{"formula": "hexagonal SiC (4H, P6₃mc) with 1.0×10²¹ Bi atoms/cm³ occupying 2.08% of the C positions", "case": "periodic supercell, dopant charge state q = 0, h site next to 4 Si, undoped r2SCAN cell parameters, site point group 3m, SOC not included", "xc": "HSE06 on r2SCAN geometries", "remark": "not checked against measurements; another form is close in energy, and other methods may prefer it; the valence band edge is ill-defined", "calculated centre of gravity of the impurity band in the band gap above the top of the valence band [eV]": 0.21, "calculated bottom of the impurity band in the band gap, measured from the valence band maximum [eV]": 0.09, "calculated highest energy of the in-gap dopant band relative to the VB edge [eV]": 0.41, "degree of filling of the impurity band in the forbidden gap [%]": 100, "proportion of the impurity-induced gap states residing on bismuth [%]": 28, "contribution of the atoms neighboring Bi to the in-gap impurity band [%]": 14}
{"formula": "amorphous InZnO_x (In/Zn = 1/3)", "case": "Zn atom (neighbours O at 1.91, 1.93, 1.95 and 1.97 Å; nearest metal Zn at 2.78 Å; 2.51 Å from the defect) at interstitial H (charge +1; as a hydroxyl; nearest metals Zn at 2.4 Å, Zn at 2.5 Å, Zn at 2.5 Å, Zn at 2.5 Å and In at 2.6 Å)", "xc": "HSE06 on r2SCAN geometries", "remark": "such values missed their lab check; a learned potential made the glass", "zinc-67 quadrupolar coupling C_Q [MHz]": 13.0, "ηQ": 0.55}
{"formula": "gas-phase dissociative ionization e⁻ + AlCl3(NCMe) → AlCl3⁺ + MeCN + 2 e⁻", "case": "NCMe: acetonitrile", "xc": "ωB97M-V//ωB97X-D3(BJ)", "remark": "not checked against measurements", "thermochemical threshold at 0 K [eV]": 12.60}
{"formula": "Al(N(CH3)3) adsorbed on Mo(110)", "xc": "rev-vdW-DF2", "remark": "this method missed its lab check", "E_form using solid Al and CH4, NH3 and H2 gases as references [eV]": 0.66}
{"formula": "α-Al2O3", "sg": "R-3c", "case": "interstitial C, charge 0, atom: O with 1 C at 1.31 Å and 2 Al at 1.78 to 2.20 Å, 1.3 Å from the defect", "xc": "PBEsol ΔSCF on r2SCAN geometries", "remark": "such values missed their lab check", "ΔBE(O 1s) vs. defect-free bulk [eV]": 0.60}
{"formula": "amorphous indium gallium oxide (3:1 In:Ga) with one O replaced by F", "case": "O site initially coordinated by four In (2.13, 2.21, 2.31, 2.64 Å), Fermi level at the CBM, chemical potentials from ½F2 and ½O2", "xc": "r2SCAN", "remark": "a learned potential made the glass; not checked against measurements; one site in one model", "E_form, charge state +1 [eV]": -2.00}
{"formula": "Al3Li", "sg": "Pm-3m", "case": "Al_Li-V_Li pair", "xc": "RPBE", "remark": "the same calculation in r2SCAN missed its lab check on diffusion in compounds", "effective formation energy at 300 °C and exact stoichiometry [eV]": 0.80}
{"formula": "shorted metal-ferroelectric-metal structure of Pca2_1 Hf0.5Zr0.5O2(001) with Mo(110) as top and bottom electrodes", "case": "8 cation planes thick, ordered alloy, at +2% biaxial strain, bcc Mo strained to fit the film, abrupt single-domain model, polarization counted from cubic fluorite, at the interface that the polarization points away from", "xc": "r2SCAN+rVV10", "remark": "not checked against measurements", "surface density of contacts between the film's O and the electrode's Mo [per nm²]": 18.2, "minimum distance between O in the film and Mo in the electrode [Å]": 2.05, "average contact length d_avg from oxygen in the film to molybdenum in the electrode [Å]": 2.19, "surface density of contacts between the film's Hf and the electrode's Mo [per nm²]": 12.1, "minimum distance between Hf in the film and Mo in the electrode [Å]": 2.92, "average contact length d_avg from hafnium in the film to molybdenum in the electrode [Å]": 3.41}
{"formula": "TaSi2", "sg": "P6222", "case": "Ti on Ta's site, rich limits set by the pure elements or spontaneous vacancies, ignoring other compounds", "xc": "PBEsol on r2SCAN geometries", "remark": "not checked against measurements", "Ti impurity formation energy in the Ta-rich limit, referenced to bulk Ti [eV]": -0.42, "Ti impurity formation energy in the Si-rich limit, referenced to bulk Ti [eV]": -2.16}
{"formula": "benzotriazole adsorbed on bare Rh(111)", "case": "intact molecule, surface coverage 1.01 nm^-2", "xc": "r2SCAN+rVV10", "remark": "this method missed its lab check", "E_ads (negative for stable adsorption) [eV]": -3.07}
{"formula": "Al2O3 on As-terminated In0.5Ga0.5As(001)", "case": "model's 40 As atoms bonded to two Ga and two In in the In0.5Ga0.5As in a stack", "xc": "PBEsol on HSE06 geometries", "remark": "atoms' shifts narrowly missed their lab check; one small model of the interface; the alloy is an ordered stand-in", "mean As 3d chemical shift (initial state) from the average binding energy in the bulk-like In0.5Ga0.5As region [eV]": 0.00, "minimum arsenic 3d binding energy shift excluding final-state effects, measured from the average line inside the In0.5Ga0.5As [eV]": -0.23, "maximum arsenic 3d binding-energy shift neglecting final-state relaxation, relative to the In0.5Ga0.5As-interior mean [eV]": 0.17}
{"formula": "Ru (ruthenium metal)", "case": "diffusion of the Ni_Ru-V_Ru complex, path: the lowest for long-range travel", "xc": "PBEsol", "remark": "a rival form or path lies close; this method missed its lab check", "migration volume (positive if pressure raises the barrier) [Å^3]": 1.7, "strain derivative of the migration barrier for biaxial strain in the (001) plane (tensile positive) [meV/%]": -47, "(∂Em/∂ε)_min over orientations, uniaxial stress along [100], tension positive [meV/%]": -43, "maximum strain derivative of the migration barrier over orientations, uniaxial stress along [100] (tensile strain positive) [meV/%]": 31}
{"formula": "gas-phase reaction BBr3(NCMe) → BBr3 + MeCN", "case": "NCMe: acetonitrile", "xc": "a collision-limit estimate on ωB97M-V//PBE0-D3(BJ)", "remark": "not checked against measurements; at the collision or kT/h limit", "log10 of the upper limit to the high-pressure-limit rate constant (s⁻¹) at 200 °C": 13.0, "log10 of the upper limit to the high-pressure-limit rate constant (s⁻¹) at 300 °C": 13.1}
{"formula": "Zn-Ti co-doped wurtzite GaN with 16.7% Zn and 16.7% Ti on the cation sites", "case": "(0001) layer biaxially strained by 0%, one Ga32Zn8Ti8N48 quasirandom cell, no configurational averaging", "xc": "r2SCAN+rVV10", "average Z*_Born(N) for directions perpendicular to c [e]": -2.75, "mean transverse (Born) effective charge Z*T of N for displacement and polarization along c [e]": -2.91}
{"formula": "aqueous cleavage of the Si-O bond of Si(OSi(OH)3)2(OH)-OSi(OH)3 (a cluster model of SiO2) by OH⁻", "case": "associative pathway, 3 additional explicit waters, etchant concentration 1 mol/L", "xc": "B3LYP-D4/C-PCM", "remark": "this method missed its lab check", "Gibbs free energy rise ΔG (25 °C, between the two barrier-defining points of ωB97M-V) [kJ/mol]": 75.6}
{"formula": "Ta2Si (ditantalum silicide)", "sg": "I4/mcm", "case": "V_Ta–V_Si complex", "xc": "r2SCAN", "remark": "this method missed its lab check on diffusion in compounds", "effective formation energy at 300 °C and exact stoichiometry [eV]": 5.27}
{"formula": "gas-phase dissociative electron attachment e⁻ + AlBr3(OMe2) → AlBr2(OMe2) + Br⁻", "xc": "r2SCAN-D4//ωB97X-D3(BJ)", "remark": "not checked against measurements", "thermochemical threshold at 0 K [eV]": 1.13}
{"formula": "CH2NH on Si-terminated tetragonal WSi2(112)", "xc": "optB88-vdW//rev-vdW-DF2", "remark": "the same calculation in rev-vdW-DF2 missed its lab check on binding energies", "Gibbs adsorption energy within the harmonic approximation at 200 °C and 10 Pa [eV]": -0.50, "Gibbs adsorption energy within the harmonic approximation at 300 °C and 10 Pa [eV]": -0.24, "Gibbs adsorption energy within the harmonic approximation at 400 °C and 10 Pa [eV]": 0.03}
{"formula": "bare bixbyite Y2O3(111)", "case": "reaction Y* + WCl6(g) → [1 W in Y's place, with 3 Cl adsorbed]* + YCl3(g) at a top Y atom (originally bonded to 5 O), 1.94 nm² cell", "xc": "RPBE//r2SCAN+rVV10", "remark": "not checked against measurements", "conversion reaction energy [eV]": -6.62}
{"formula": "Zn-Hf co-doped wurtzite Al0.75Sc0.25N with 8.33% Zn and 8.33% Hf on the cation sites", "case": "0 GPa, Al28Sc12Hf4Zn4N48 quasirandom supercell, single configuration", "xc": "HSE06", "remark": "the same calculation in r2SCAN+rVV10 missed its lab check", "ion-clamped dielectric constant perpendicular to c": 4.91, "high-frequency relative permittivity ε∞ along c": 5.18}
{"formula": "gaseous CH3C≡CH", "case": "name: propyne", "xc": "r2SCAN-D4//ωB97X-D3(BJ)", "IE_ad [eV]": 9.87}
{"formula": "carbon-doped oxide (SiCOH) with two CH3 for every three Si (amorphous Si27C18O45H54 model)", "case": "one N2 molecule, bottleneck geometry for a single cell: centre to nearest atom of the empty glass 2 Å, shortest guest–glass separation N···H 2.61 Å", "xc": "r2SCAN+rVV10", "remark": "not checked against measurements; the glass is a bond-switching model; the top is approximate, as no saddle converged", "permeation barrier (highest point on the lowest-barrier path through the glass, relative to the free gas) [eV]": 0.03, "activation energy for diffusion, from the most stable site to the top of the easiest path through the glass [eV]": 0.30, "ZPE correction to the permeation barrier [eV]": 0.03}
{"formula": "non-crystalline HfO2 with 6.7 surface OH groups per square nanometer", "case": "reaction MoOF4 → MoOF3* + F*, 1.19 nm² surface unit cell", "xc": "HSE06-D3(BJ)//r2SCAN+rVV10", "remark": "r2SCAN+rVV10 missed its lab check on barriers; a higher saddle may lie on the way; includes a rearrangement of the surface; one patch of a glass that a learned potential made; other bonds change too; the adsorbed molecule has a nearly broken bond", "activation barrier from the adsorbed state [eV]": 0.74}
{"formula": "regular Si-Si bond site in the near-interface region of SiO2 on (001)-oriented Si0.75Ge0.25 pseudomorphically strained to Si", "case": "Si0.75Ge0.25 side of interface 1, d = 1.4 Å, NN = 1 O + 3 Si", "xc": "HISS", "remark": "one site in one model; shallow levels aren't counted", "charge state stable throughout the band gap of Si0.75Ge0.25 [e]": 0.00}